crystal & method & remark & result \\
\hline
isolated Pt adatom on strained Ni(111) (in-plane ε$_{xx}$ = ε$_{yy}$ = −1.5%) & transition-state theory on r2SCAN+rVV10 with RPBE's prefactor & not checked against measurements; only a scale, as the barrier is under 3 kT & rate per path of hopping in the easiest direction (250 °C) 1.6e+11 s⁻¹; rate per path of hopping in the easiest direction (400 °C) 2.6e+11 s⁻¹ \\
single Co adatom on a pseudomorphic Co bilayer on the Rh(111) surface & transition-state theory on r2SCAN+rVV10 with PBEsol's prefactor & not checked against measurements; a lower route may have been missed; it's partly embedded in the top layer; the added element's arrangement is assumed & rate per path of hopping in the easiest direction (25 °C) 7.4e+07 s⁻¹; rate per path of hopping in the easiest direction (100 °C) 7.4e+08 s⁻¹; rate per path of hopping in the easiest direction (250 °C) 1e+10 s⁻¹; rate per path of hopping in the easiest direction (400 °C) 4.3e+10 s⁻¹ \\
single Hf adatom on 1L-MoSe$_{2}$ & transition-state theory on PBEsol & the same calculation in r2SCAN+rVV10 missed its lab check on barriers; the adatom is metastable, as it's lower once it enters or rearranges the surface; functionals disagree on its spin; the prefactor is assumed, and may be tenfold off & rate per path of hopping in the easiest direction (25 °C) 5400 s⁻¹; rate per path of hopping in the easiest direction (100 °C) 450000 s⁻¹; rate per path of hopping in the easiest direction (250 °C) 7.5e+07 s⁻¹; rate per path of hopping in the easiest direction (400 °C) 1.4e+09 s⁻¹ \\
one Pd atom adsorbed on Si(111) with each topmost Si atom capped by a single F & transition-state theory on r2SCAN+rVV10 & this method missed its lab check on barriers; the adatom is metastable, as it's lower once it enters or rearranges the surface; it lies within the top layers, so is no ordinary adatom; the saddle lies beneath the surface; an idealized termination & rate per path of hopping in the easiest direction (25 °C) 4.3e+07 s⁻¹; rate per path of hopping in the easiest direction (100 °C) 4e+08 s⁻¹; rate per path of hopping in the easiest direction (250 °C) 5e+09 s⁻¹; rate per path of hopping in the easiest direction (400 °C) 2e+10 s⁻¹ \\
isolated Pt adatom on strained Ag(111) (in-plane ε$_{xx}$ = ε$_{yy}$ = −1.5%) & transition-state theory on r2SCAN+rVV10 & not checked against measurements; only a scale, as the barrier is under 3 kT & rate per path of hopping in the easiest direction (25 °C) 3.3e+11 s⁻¹; rate per path of hopping in the easiest direction (100 °C) 4.6e+11 s⁻¹; rate per path of hopping in the easiest direction (250 °C) 6.8e+11 s⁻¹; rate per path of hopping in the easiest direction (400 °C) 8.5e+11 s⁻¹ \\
isolated Co atom adsorbed on Cu(111) covered by two pseudomorphic Ni overlayers & transition-state theory on RPBE with PBEsol's prefactor & not checked against measurements; the added element's arrangement is assumed & rate per path of hopping in the easiest direction (25 °C) 4.1e+10 s⁻¹; rate per path of hopping in the easiest direction (100 °C) 9.8e+10 s⁻¹ \\
a single Au adatom on Hf(0001) & transition-state theory on PBEsol & the same calculation in r2SCAN+rVV10 missed its lab check on barriers & rate per path of hopping in the easiest direction (25 °C) 3.3e+08 s⁻¹; rate per path of hopping in the easiest direction (100 °C) 1.8e+09 s⁻¹; rate per path of hopping in the easiest direction (250 °C) 1.2e+10 s⁻¹; rate per path of hopping in the easiest direction (400 °C) 3.4e+10 s⁻¹ \\
a single Y adatom on Ta(110) & transition-state theory on PBEsol with r2SCAN+rVV10's prefactor & the same calculation in r2SCAN+rVV10 missed its lab check on barriers & rate per path of hopping in the easiest direction (25 °C) 2.4e+10 s⁻¹; rate per path of hopping in the easiest direction (100 °C) 5.5e+10 s⁻¹ \\